Simulation summary

1. DyLa2Tl3Te6 (No. 12): r2SCAN+rVV10 shifted to the HSE06 gap (remark: 4f levels left out) computed E_onset − Eg 1.18 eV, threshold energy for direct absorption of 10 per micrometer 2.88 eV, α_direct at λ = 589 nm 0.018 per μm, photovoltaic efficiency limit of a 0.5 μm film from direct optical transitions 6.4 %